Computed values

* rearranged form of bare monoclinic HfO2(001), then modified (added HCl: 5.7 per nm²), recoil ejection of HfCl from the surface, kick along the outward normal to the group HfCl as a whole, which has 5 Hf-O and 1 Hf-Cl bonds to the surface and whose Hf lies 2.21 Å below the highest atom, 1.06 nm² cell at 0 K, one trajectory after a recoil of 15.44 eV, the departing fragment being the kicked atoms with any ligands that hung on them, less any that have broken away: r2SCAN molecular dynamics (remark: may be off, as the trajectory didn't conserve energy well) normal kinetic energy of the departing fragment at 14.8 fs 13.31 eV, normal kinetic energy of the departing fragment at 29.8 fs 10.61 eV, normal kinetic energy of the departing fragment at 46.3 fs 8.49 eV, normal kinetic energy of the departing fragment at 65.8 fs 6.29 eV, normal kinetic energy of the departing fragment at 89.49 fs 4.01 eV, normal kinetic energy of the departing fragment at 117.97 fs 2.59 eV